First-principles data

Crystal & Symmetry & Case & Functional & Remark & Result \\
\hline
rhombohedral Sc2GeSe & R-3m, no. 166 & neutral vacant Se site (VSe), 28-atom cell & HSEsol & - & mean density of states in a window of roughly ±0.4 eV centred on E_F 0.231 states/eV per atom \\
tetragonal BaCa4Zn & P4/mmm, no. 123 & - & HSE06 & - & mean density of states in a window of roughly ±0.4 eV centred on E_F 0.929 states/eV per atom \\
monoclinic CrMnSe4 & P2/m, no. 10 & two-dimensional structure, 2 layers & optPBE-vdW & - & magnetic moment 0.86 μB/atom \\
monoclinic ordered HfSe1.25Te0.75 & Pm, no. 6 & two-dimensional structure, 1 layer & LDA & - & work function Φ 5.21 eV \\
alpha-germanium(IV) nitride & - & substitutional Mn on the Ge site (MnGe) (site 2 of 2), 1 in 12 & optPBE-vdW & doubtful: it includes the strain energy of another functional's geometry & substitution energy 0.86 eV \\
MgSc4C2S & P-6m2 & - & LDA & doubtful: it includes the strain energy of another functional's geometry & heat of formation -0.94 eV/atom \\
trigonal CaIn2Ge2 & P-3m1, no. 164 & - & PET-OMat-S (machine-learned potential) & - & modulus of rigidity (Hill average) 19.70 GPa; Young's modulus E in the Hill approximation 50.46 GPa; elastic stiffness constant C11 73.50 GPa; elastic stiffness constant C12 24.87 GPa; elastic stiffness constant C13 23.18 GPa; elastic stiffness constant C33 58.06 GPa \\
(100)-oriented orthorhombic MoCoNi2Si5 surface & Imm2, no. 44 & 5.7 Å film & LDA & doubtful: it includes the strain energy of another functional's geometry & surface energy γ 2.01 J/m² \\